Computed values

* La3AsS2 (Immm): PBEsol mean atomic volume 25.8 Å³ per atom